Computed values

amorphous In-Ga-Zn-O (In:Ga:Zn = 4:2:3), O atom (neighbours Ga at 1.83 Å (which has 4 O), In at 2.11 Å (5 O), In at 2.14 Å (5 O)), pristine, quenched model 2; DFT-r2SCAN (remark: not checked against measurements; a learned potential made the glass); initial-state O 1s binding energy relative to the average for oxygen in the defect-free film: -0.37 eV
amorphous InGaZnO4 quenched at 270 K/ps, O atom (bonded to 1 Ga and 2 Zn; 3.33 Å from the defect) at an O vacancy holding two H (charge +2; as one H on metal and a hydroxyl; the missing O was bonded to 2 In and 2 Ga; nearest metals Ga at 1.8 Å, In at 2.0 Å, Ga at 2.4 Å, In at 2.6 Å and In at 3.7 Å); DFT-r2SCAN (remark: not checked against measurements; a learned potential made the glass; without the cell's charged background, about 0.2 eV higher per unit of positive charge; with the core hole its sign may differ); initial-state O 1s binding energy relative to the average for oxygen in the defect-free film: 0.08 eV; initial-state O 1s core-level binding energy shift relative to the same atom in the defect-free structure: 0.33 eV
amorphous In-Ga-Zn-O (In:Ga:Zn = 1:4:1), O atom (bonded to 2 Ga and 2 Zn; 2.66 Å from the defect) at an O vacancy holding one H (charge -1; as H on metal; the missing O was bonded to 3 Ga; nearest metals Ga at 1.8 Å, Ga at 2.0 Å, Ga at 2.3 Å, In at 2.8 Å and Ga at 2.9 Å); DFT-r2SCAN (remark: not checked against measurements; a learned potential made the glass; metals trap two of the electrons, and in HSE06 such forms are almost never as stable as charge +1; includes a lasting rearrangement of the glass; without the cell's charged background, about 0.2 eV higher per unit of positive charge; with the core hole its sign may differ); initial-state O 1s binding energy relative to the average for oxygen in the defect-free film: 0.43 eV; initial-state O 1s core-level binding energy shift relative to the same atom in the defect-free structure: -0.12 eV
amorphous In-Ga-Zn-O (In:Ga:Zn = 3:1:2), O atom (bonded to 2 In and 1 Ga; 2.68 Å from the defect) at interstitial H (charge -1; as a hydroxyl; nearest metals Zn at 2.5 Å, Ga at 2.9 Å, In at 2.9 Å, Ga at 2.9 Å and In at 3.0 Å); DFT-r2SCAN (remark: not checked against measurements; a learned potential made the glass; it may ionize in a larger cell; metals trap two of the electrons, and in HSE06 such forms are almost never as stable as charge +1; without the cell's charged background, about 0.2 eV higher per unit of positive charge; with the core hole its sign may differ); initial-state O 1s binding energy relative to the average for oxygen in the defect-free film: -0.03 eV; initial-state O 1s core-level binding energy shift relative to the same atom in the defect-free structure: 0.04 eV